Ba2CaAl2Ge2 (Immm, orthorhombic) was studied in r²SCAN, where its DOS at the Fermi level equals 0.30 per eV per atom.

La8Ni2Rh (C2/m, monoclinic) was studied in r²SCAN, where its DOS at the Fermi level equals 0.90 per eV per atom.

Within r²SCAN, Ba2Mg6Ag3 (P-62m, hexagonal) is found to have a DOS at the Fermi level of 0.62 per eV per atom.

In2Ga4Sn (Cmmm) was studied in r²SCAN, where its DOS at the Fermi level equals 0.41 per eV per atom.

Y6MgAl3 (P21/m) was studied in r²SCAN, where its DOS at the Fermi level equals 0.80 per eV per atom.

LaYRuCu (F-43m, cubic) was studied in r²SCAN, where its DOS at the Fermi level equals 0.65 per eV per atom.

Within r²SCAN, La2RuAl (P6_3cm, hexagonal) is found to have a DOS at the Fermi level of 1.01 per eV per atom.

Within r2SCAN+rVV10, BaAs3 (C2/m, monoclinic) is found to have a DOS at the Fermi level of 0.058 per eV per atom.